When CsTlLi2Sn2S4 (space group Cm) is calculated with HSE06 (remark: doubtful: it relaxed to a cell whose proportions differ from the given one's by over 8%), the lowest zone-center optical phonon frequency (negative if imaginary) is 20.14 cm⁻¹.
We ran PBEsol on CaScS₂ (calcium scandium sulfide) (space group P4/mmm, No. 123) and found that its lowest zone-center optical phonon frequency (negative if imaginary) is 132.9 cm⁻¹, its phonon resistivity ρ_ph perpendicular to c at T = 300 K is 35.24 μΩ-cm, its phonon resistivity ρ_ph parallel to c at T = 300 K is 21.45 μΩ-cm, its λ is 0.473 and its electron MFP at 300 K is 6.080 nm.
We ran rVV10 on SnO (space group Pmn21) (+1% biaxial strain in the (001) plane) and found that its lowest zone-center optical phonon frequency (negative if imaginary) is 94.08 cm⁻¹.
We ran MACE-MPA-0 (machine-learned potential) on Ir3Ni (space group R-3m) and found that its lowest zone-center optical phonon frequency (negative if imaginary) is 78.52 cm⁻¹.
We ran r2SCAN on intermetallic Pd₂Ni (space group I4/mmm, No. 139) (+3% uniaxial strain along [001]) (remark: doubtful: the result may have an error that comes from the set-up or the analysis) and found that its lowest zone-center optical phonon frequency (negative if imaginary) is -61.45 cm⁻¹.
When KLiO (potassium lithium oxide) (space group Cmce, No. 64) is calculated with PBEsol, the lowest zone-center optical phonon frequency (negative if imaginary) is -25.91 cm⁻¹.
When Si2Te (space group Cmcm) (at 2 GPa) is calculated with rVV10, the lowest zone-center optical phonon frequency (negative if imaginary) is 32.45 cm⁻¹.
We ran PBEsol on YFe₂S₃ (yttrium iron sulfide) (space group P3̄m1, No. 164) (remark: not the ground state) and found that its lowest zone-center optical phonon frequency (negative if imaginary) is -63.50 cm⁻¹.
We ran HSE06 on B₄P₂BiSb (space group P4̄m2, No. 115) and found that its lowest zone-center optical phonon frequency (negative if imaginary) is 94.11 cm⁻¹.
When double perovskite NaLa₂TaO₆ (+2.25% shear strain between [010] and [100]) is calculated with CHGNet 0.3.0 (machine-learned potential), the lowest zone-center optical phonon frequency (negative if imaginary) is 45.40 cm⁻¹.
We ran r2SCAN on intermetallic BaAuIn (space group P6̄m2, No. 187) (on the lattice of BaPdIn) and found that its lowest zone-center optical phonon frequency (negative if imaginary) is 55.43 cm⁻¹.
When Mg₄SnSe₂Te₃ (space group R3m, No. 160) (-1% biaxial strain in the (0001) plane) is calculated with PBEsol, the lowest zone-center optical phonon frequency (negative if imaginary) is 47.32 cm⁻¹.
When B₃Al₂P₂Sb₃ (space group R3m, No. 160) is calculated with HSE06, the lowest zone-center optical phonon frequency (negative if imaginary) is 64.44 cm⁻¹.
When Cu₂SiTe₃ (space group Cmc2₁, No. 36) is calculated with r2SCAN, the lowest zone-center optical phonon frequency (negative if imaginary) is 41.52 cm⁻¹.
We ran MACE-MPA-0 (machine-learned potential) on Ca₃BeN₂O (space group P4/mmm, No. 123) and found that its lowest zone-center optical phonon frequency (negative if imaginary) is 125.6 cm⁻¹.
We ran MACE-MPA-0 (machine-learned potential) on In₃Ga₂P₄Sb (space group Cm, No. 8) (+1.5% shear strain between [100] and [010]) and found that its lowest zone-center optical phonon frequency (negative if imaginary) is 59.03 cm⁻¹.